Calculated properties

Formula, Space group, Case, Theory, Remark, Density of states N(E) averaged over approximately E_F ± 0.2 eV [states/eV per atom]
hexagonal Ti2SiGe(010) surface, No. 187, 3.5 Å thick film, PBEsol, doubtful, 0.466